| Formula | Symmetry | Theory | Mean distance from Bi to its 6 nearest neighbours [Å] | Mean distance from In to its 6 nearest neighbours [Å] |
|---|---|---|---|---|
| In5BiS2Se2Te5 | No. 8 | r2SCAN+D3(BJ) | 2.951 | 2.964 |